DFT results

Formula	Symmetry	Case	Theory	Remark	Result	expt.
amorphous In-Ga-Zn oxide (In:Ga:Zn = 3:1:2)	-	O atom (bonded to 1 In, 1 Ga and 1 Zn; 3.71 Å from the defect) at interstitial H (charge +1; as a hydroxyl; nearest metals Zn at 2.5 Å, In at 2.7 Å, Ga at 2.8 Å, Ga at 3.0 Å and In at 3.1 Å)	LAK on r²SCAN geometries	such values missed their lab check; a learned potential made the glass; the structure isn't a minimum in HSE06	quadrupole coupling C_Q of ¹⁷O 5.09 MHz	-
Co(acac)2 adsorbed on Si-terminated CoSi2(111)	-	acac: acetylacetonate	rev-vdW-DF2	-	shortest bond from adsorbate Co to surface Si 2.44 Å; shortest bond from adsorbate C to surface Si 2.02 Å; shortest bond from adsorbate O to surface Si 1.73 Å; shortest bond from adsorbate O to surface Co 2.06 Å; longest C-C bond length within the adsorbate 1.53 Å; longest Co-O bond length within the adsorbate 1.99 Å	-
gaseous Ir(PF3)2	-	name: bis(trifluorophosphine)iridium	ωB97X-D3(BJ)	-	Ir-P distance (center to ligand) 2.117 Å; P-Ir-P angle 100 degrees	-
bare AlN(10-10)	-	surface Al atom (bonded to 3 N, and to O of the adsorbate; 0.1 Å below the adsorbate-free surface's top heavy atom) beside intact adsorbed H2O2, coverage 1.08 per nm²	HSE06 ΔSCF on r²SCAN+rVV10 geometries	its lab check passed, but had no case like this; its calibration, in a metal, may not carry over; at best metastable, as a reacted form is lower	core-level Al 2p3/2 binding energy (from the vacuum level of the adsorbate-free surface, calibrated to one measured line) 78.00 eV	-
amorphous InZnO_x (In/Zn = 1/5)	-	Zn atom (bonded to 4 O at 1.95 to 2.00 Å) (the higher in coupling of 2 such), sample 1, generated by quenching, no defect introduced	r²SCAN with semicore states	such values missed their lab check; a learned potential made the glass	quadrupole coupling C_Q of ⁶⁷Zn 15.3 MHz	-
amorphous Si3N4 with 4.3 NH2 and 4.3 NH per nm²	-	tetrakis(dimethylamido)hafnium adsorbed on a full inhibitor layer of acetic acid (bound by AcOH + NH2* → C2H3O2* + NH3; 4.3 per nm²), less one molecule per cell,, 1.16 nm² cell, gas at 10 Pa	transition-state theory on r²SCAN+rVV10	not checked against measurements; one patch of a glass that a learned potential made; the slab has a lower form; with estimated vibrations	log10 of the equilibrium fractional coverage by the intact molecule, ignoring reactions (250 °C) -7.1	-
Ta(110) with a terrace Cl coverage of 0.8 nm⁻²	-	etch step *TaCl3 + *Cl → TaCl4(g) (the Ta is an adatom, and takes Cl from the terrace), in-plane supercell area: 1.23 nm2	RPBE//r²SCAN+rVV10	not checked against measurements; its electronic state is in doubt	reaction energy (to the adsorbed products, before desorption) 0.60 eV	-
Si0.5Ge0.5(100)-2×1 with one Cl saturating the dangling bond of each dimer atom	-	etch step (*Ge)SiCl3 → *GeCl + SiCl2(g) (SiCl2 leaving; once the site has reacted with 2 Cl2), at the Si that starts bonded to Cl at 2.07, Cl at 2.07, Cl at 2.08, Cl at 2.69 and Ge at 2.55 Å, whose 2.07 Å bond breaks, whose 2.55 Å bond breaks, 1.22 nm² cell	r²SCAN+rVV10	includes the strain of a crowded layer; may include the relief of strain in an etched pit; one random arrangement of the alloy; other bonds change too	length of the new Ge-Cl bond in the product 2.22 Å	-
Ge + Cd system (two neutral atoms in free space)	-	lowest-lying electronic state obtained	scalar-relativistic r²SCAN	-	energy of the next electron configuration found above the lowest (1.3 Å apart) 0.92 eV	-
amorphous Al2O3 with 7.2 OH per nm²	-	reaction O-H* + WCl5 → O-WCl4* + HCl at a full inhibitor layer of (dimethylamino)trimethylsilane (bound by SiMe3(NMe2) + H* → SiC3H9* + C2H7N; 2.7 per nm²), less one molecule per cell,, 1.11 nm² cell	r²SCAN+rVV10	not checked against measurements; one patch of a glass that a learned potential made; the slab has a lower form	reaction energy (from the separated reactants to the adsorbed products) -1.97 eV; reaction energy (from the separated reactants to the separated products) -1.47 eV	-
a free-standing (010) film of 6 cation layers cut from monoclinic (P21/c) HfO2	-	with 1 × (O replaced by 2 F) on each face per 26 Å² cell	HSE06 on r²SCAN+rVV10 geometries	not checked against measurements	surface energy (mean of both faces, relative to the crystal and free HF and H2O at 0 K) 0.3 J/m²; energy relative to the bulk monoclinic (P21/c) phase and free HF and H2O at 0 K 69.2 meV per cation; energy change from the bare film (per O replaced by 2 F, taking up HF and giving off H2O, negative if favorable) -1.938 eV; magnitude of the difference between its faces' vacuum levels 0.00 eV; change in ionisation energy from the bare film (from the bulk band edge, mean of both faces) 0.08 eV	-
cubic zinc-blende Al0.67Sc0.33N with 8.33% of the cations substituted by Gd	-	cell and ions relaxed to zero stress, single Al28Sc16Gd4N48 SQS cell	DFT (LDA)	not checked against measurements	energy relative to the wurtzite phase 129.0 meV per formula unit	-
Si(100)-(2×1):H with one H per dimer Si	-	ordered monolayer of the alkene C4H8 (Si-H* + R-CH=CH2 → Si-CH2CH2R*, R = ethyl), coverage 3.38 molecules nm⁻², 2 per surface cell	optB88-vdW on rev-vdW-DF2 geometries	this kind of calculation missed its lab check; such changes were mostly too negative	change in work function on coating (the step in the vacuum level, with no band bending) -0.68 eV	-
monoclinic P21/c phase of ZrO2 with 12.5% substitutional Mo on the cation sublattice, compensated by vacancies on 6.25% of the same sublattice	-	cell and ions relaxed to zero stress, single Zr26Mo4O64 SQS cell	r²SCAN+rVV10	not checked against measurements	theoretical band gap (counting any defect levels) 2.2 eV	-
H-covered 4H-SiC(000-1)	-	reaction SiHCl(g) + H* → SiH2Cl* (insertion in a surface bond) at a surface C atom, 0.98 nm² cell	r²SCAN+rVV10	-	zero-point correction to the activation barrier (from the adsorbed state) -0.04 eV; zero-point correction to the transition-state energy (relative to the separated reactants) -0.05 eV; zero-point correction to the adsorption energy before reaction 0.00 eV; zero-point correction to the reaction energy (from the separated reactants to the product) 0.06 eV	-
reaction MoCl5(g) + 5 Zn(C2H5)2(g) → Mo(s) + 5 Zn(C2H5)Cl(g) + 5 C2H4(g) + 5/2 H2(g)	-	-	RPBE//rev-vdW-DF2	this method missed its lab check, putting depositions too far uphill	electronic reaction energy -0.52 eV; reaction free energy with each gas at 1 bar (200 °C) -5.43 eV; reaction free energy with each gas at 1 bar (300 °C) -6.30 eV; reaction free energy with each gas at 1 bar (400 °C) -7.17 eV	-
gaseous Nb(NtBu)Br2⁻	-	triplet, anion of: dibromo(tert-butylimido)niobium	B2GP-PLYP-D3(BJ)//ωB97X-D3(BJ)	the singlet is spin-contaminated, so the true gap may differ much	electronic energy of the singlet relative to the triplet 0.14 eV	-
clean RuO2(110) surface with an adsorbed Ir_4 cluster	-	minimum-energy configuration found, non-reacted with the surface	DFT (PBEsol)	the same calculation in r2SCAN+rVV10 missed its lab check; the slab's magnetism may be an artefact	energy per atom relative to the bulk metal 2.02 eV; binding energy per atom against free atoms (positive if bound) 6.36 eV	-
a parallel bilayer of GaSe-type AlS on H-MoTe2 in AbA AbbA stacking	-	sites lettered from the bottom, anions in capitals, strained to a common lattice	DFT (LDA)	not checked against measurements	energy relative to AbA BccB stacking 62.33 meV per unit cell; interlayer spacing between the facing atomic planes 3.940 Å; electrostatic potential step (vacuum above minus below) 9.0 mV	-
gaseous Rh(MeCp)(C2H4)2	-	-	PBE0-D3(BJ)	-	shortest Rh-C distance (centre to ligand) 2.106 Å; longest Rh-C distance (centre to ligand) 2.263 Å; intrinsic atomic orbital charge on the central Rh 0.75 e; Bader charge on the central Rh 0.51 e	-
antipolar orthorhombic Pbca HfO2 with a calcium cation fraction of 3.12% and a compensating oxygen-vacancy concentration of 1.56% of O sites	-	lattice-matched to the polar phase's (001) plane under +1% biaxial strain, own minimum-energy orientation, cation disorder from a single Hf31CaO63 SQS	DFT (PBEsol)	not checked against measurements	theoretical band gap (counting any defect levels) 3.9 eV	-
4H-Ag	P63/mmc, hexagonal	-	DFT (PBEsol)	not checked against measurements	electron-phonon coupling constant λ 0.131; transport electron-phonon coupling constant λ_tr (along a) 0.127; transport electron-phonon coupling constant λ_tr (along c) 0.123; logarithmic average phonon energy ω_log 12.4 meV	Ag (Fm-3m): electron–phonon coupling constant = 0.13 (recommended thermodynamic lambda)
amorphous InGaZnO4	-	Ga atom (with a share of the trapped electrons; neighbours O at 1.94, 1.94, 1.96 and 2.03 Å; nearest metal Ga at 2.49 Å; 2.66 Å from the defect) at an O vacancy holding one H (charge -1; as H on metal; the missing O was bonded to 2 Ga and 1 Zn; nearest metals Ga at 1.9 Å, Zn at 2.1 Å, Ga at 2.7 Å, Ga at 3.1 Å and Zn at 3.4 Å)	LAK on r²SCAN geometries	such values missed their lab check; a learned potential made the glass; it may ionize in a larger cell; metals trap two of the electrons, and in HSE06 such forms are almost never as stable as charge +1	quadrupole coupling C_Q of ⁷¹Ga -15.9 MHz; field-gradient asymmetry η 0.72	-
Cl_O in amorphous Ga-Zn oxide (Ga:Zn = 1:5)	-	-	HISS	a learned potential made the glass; not checked against measurements; some of its traps are shallow in r2SCAN, and may ionise in a larger cell	standard deviation over sites of the transition level (+1/-1) 0.47 eV	-
bare Ru(0001)	-	reaction [I]* + HfCp(NMe2)3 → NMe2* + [I]Hf(C5H5)(NMe2)2 (HfCp(NMe2)3 = (cyclopentadienyl)tris(dimethylamido)hafnium) at a full inhibitor layer of iodoethane (bound by EtI → C2H4* + I* + ½ H2; 2.5 per nm²), 1.57 nm² cell, gas at 10 Pa	transition-state theory on optB88-vdW//r²SCAN+rVV10	not checked against measurements; from a constrained structure, not a true saddle; with estimated vibrations	log10 of the rate constant of the reaction from the adsorbed state in s⁻¹ (250 °C) -12.8	-
polar orthorhombic (Pca21) Hf0.5Zr0.5O2 with Sc on 6.25% of the cation sites and W on 3.12% of the cation sites	-	stress-free, one quasi-random Zr15Hf14Sc2WO64 cell	DFT (PBEsol)	not checked against measurements	lattice constant a 5.238 Å; lattice constant b 5.024 Å; lattice constant c 5.051 Å	-
sublimation In2(C8H18As)2(Et)4(s) → In2(C8H18As)2(Et)4(g) (C8H18As has SMILES CC(C)(C)[As-]C(C)(C)C)	-	molecular solid crystallizing in P2/c, primitive cell containing 2 formula units	r²SCAN+rVV10//rev-vdW-DF2	the same calculation in rev-vdW-DF2 missed its lab check on differences between like compounds	static sublimation energy (no vibrations) 161.3 kJ/mol; sublimation enthalpy at 298 K (estimated as the static energy minus 2RT) 156.4 kJ/mol	-
reaction of [Cu(H2O)6]²⁺ with CH3O3S⁻ in water to give [Cu(CH3O3S)(H2O)5]⁺ and H2O	-	ligand, in any protonation state: methanesulfonate	ωB97M-V/SMD//B3LYP-D4 with 12 explicit outer waters	this method missed its lab check; the method's mean absolute error on like measurements is 1.8 log units	log10 of the binding constant at 25 °C 2.8; standard Gibbs energy of reaction at 25 °C -16.0 kJ/mol	-
[In(C7H6N2)(H2O)5]³⁺(aq)	-	octahedral, singlet, ligand bound by 1 ring N, protonated at ring N; ligand, in any protonation state: benzimidazole	B3LYP-D4/C-PCM with no outer waters	-	highest harmonic wavenumber 3794 cm-1	-
formation of the O⁺ fragment ion from gaseous Ti(O)H⁺ by neutral loss of TiH	-	-	ωB97M-V//ωB97X-D3(BJ)	not checked against measurements	dissociation energy at 0 K 12.93 eV	-
Ge	-	substitutional manganese dopant (MnGe), charge-state-specific ground-state geometry	hybrid DFT (HSE06)	a charge isn't stable at this strain	change in formation energy at +2% biaxial strain in the (001) plane in the most favourable orientation (charge 0) -160 meV	-
polar Pca2₁ phase of HfO2 with 6.25 cat.% Ce	-	(001) film with εxx = εyy = -3% in the film plane, one quasirandom Hf30Ce2O64 supercell, monodomain, index 1 for the long axis, index 3 for the polarization direction relative to fluorite	DFT (PBEsol)	not checked against measurements; functionals disagree widely	piezoelectric constant e33 -0.53 C/m²	-